We ran DFT (PBEsol) on a nanosheet of BiSb2ScTe6 and found that its harmonic mean of the directional hole effective masses is 0.693 m_e.
We ran PBE+U on Li3Ni3O8Ti (C2/c) and found that its net magnetic moment μ is 0.2 Bohr magnetons per atom.